Calculated properties

formula, case, theory, remark, result
"hydroxylated monoclinic HfO2(-111), with 2.3 terminal OH and 2.3 bridging OH per nm²", "N atom (bonded to 2 C and Hf; accepting an H bond from O; one of 2 alike) of intact adsorbed HfCp(NMe2)3, coverage 0.76 per nm²", r2SCAN ΔSCF on r2SCAN+rVV10 geometries, not checked against measurements, "N 1s CLS referenced to N bonded to 2 C and Hf in free CpHf(NMe2)3, average of 3 like atoms 0.26 eV; ΔE_IS(N 1s) relative to N bonded to 2 C and Hf in gaseous HfCp(NMe2)3, averaged over 3 such atoms 1.23 eV; screening contribution to the N 1s binding-energy shift relative to N bonded to 2 C and Hf in cyclopentadienyltris(dimethylamido)hafnium vapour, averaged over 3 such atoms -0.97 eV"
(101)-oriented α-cristobalite SiO2 with a single-silanol surface concentration of 4.9 × 10¹⁴ cm⁻², "N atom (in CuH3N2; bonded to 2 H and N; donating an H bond to O) of the adsorbed product of the step O-Cu(hfac)* + N2H4 → O-Cu(NHNH2)* + Hhfac (earlier: Cu(hfac)2 binds at O-H and loses hfac as Hhfac), at a coverage of 0.61/nm²", r2SCAN ΔSCF on r2SCAN+rVV10 geometries, not checked against measurements; the product may have lower forms, N 1s BE shift (reference: N attached to N and 2 H in N2H4 vapor) 0.34 eV; initial-state contribution to the N 1s core-level shift relative to N bonded to 2 H and N in gas-phase N2H4 2.20 eV; N 1s BE shift due to final-state effects (ref. N bound to 2 H and N in N2H4 vapour) -1.86 eV
pristine Mo(110), "N atom (in C10H24N3W; bonded to C and W, and to Mo of the surface) of reacted W(NtBu)2(NMe2)2 (split into C10H24N3W (on Mo) and C2H6N (on Mo)), at a coverage of 0.65/nm²", r2SCAN ΔSCF on r2SCAN+rVV10 geometries, not checked against measurements; other products may be lower, "core-level N 1s binding-energy shift (relative to N bonded to C and W in gaseous W(NtBu)2(NMe2)2, after adding the adsorbate-free surface's work function) -0.14 eV; initial-state part of the N 1s shift (relative to N bonded to C and W in gaseous W(NtBu)2(NMe2)2, after adding the adsorbate-free surface's work function) 2.09 eV; final-state (screening) part of the N 1s shift (relative to N bonded to C and W in gaseous W(NtBu)2(NMe2)2, after adding the adsorbate-free surface's work function) -2.23 eV"